* amorphous 1:4:1 indium-gallium-zinc oxide, Ga atom (with a share of the trapped electrons; neighbours O at 1.89, 1.95 and 1.95 Å; nearest metal Ga at 2.59 Å; 1.56 Å from the defect) at an O vacancy (charge 0; the missing O was bonded to 2 Ga and 1 Zn; nearest metals Ga at 1.5 Å, Ga at 1.6 Å, Zn at 2.2 Å, Zn at 3.6 Å and Zn at 3.6 Å): HSE06 ΔSCF on r2SCAN geometries (remark: not checked against measurements; a learned potential made the glass) gallium 2p core-level binding energy minus its mean value in the film without defects -0.05 eV
* Ga-Zn-O in the amorphous phase (Ga:Zn at. ratio 5:1), Ga atom (with a share of the trapped electrons; neighbours O at 1.90, 1.95 and 1.96 Å; nearest metal Ga at 2.57 Å; 1.74 Å from the defect) at an O vacancy holding one H (charge -1; as H on metal; the missing O was bonded to 3 Ga; nearest metals Ga at 1.6 Å, Ga at 1.7 Å, Ga at 2.2 Å, Ga at 3.2 Å and Ga at 3.3 Å): LAK ΔSCF on r2SCAN geometries (remark: not checked against measurements; a learned potential made the glass; metals trap two of the electrons; without the cell's charged background, about 0.2 eV higher per unit of positive charge) gallium 2p core-level binding energy minus its mean value in the film without defects -0.42 eV
* In-Ga-O in the amorphous phase (In:Ga at. ratio 1:5), Ga atom (with a share of the trapped electrons; neighbours O at 1.91, 1.92, 1.99 and 2.01 Å; nearest metal Ga at 2.80 Å; 1.83 Å from the defect) at an O vacancy holding one H (charge -1; as H on metal; the missing O was bonded to 4 Ga; nearest metals Ga at 1.4 Å, Ga at 1.8 Å, Ga at 2.3 Å, Ga at 2.5 Å and Ga at 3.3 Å): HSE06 ΔSCF on r2SCAN geometries (remark: not checked against measurements; a learned potential made the glass; it may ionize in a larger cell; metals trap two of the electrons, and in HSE06 such forms are almost never as stable as charge +1; without the cell's charged background, about 0.2 eV higher per unit of positive charge) gallium 2p core-level binding energy minus its mean value in the film without defects -0.92 eV